Computed values

Compound	System	Functional	Remark	Minimum O–O interatomic distance [Å]	Shortest O–N distance [Å]	Shortest O–W distance [Å]	Minimum N–N interatomic distance [Å]	Shortest N–W distance [Å]	Minimum W–W interatomic distance [Å]
W54N36O10 as a non-crystalline solid	rapidly cooled from the liquid state	DFT (PBEsol)	a learned potential made the glass	2.37	2.25	1.86	2.44	1.83	2.45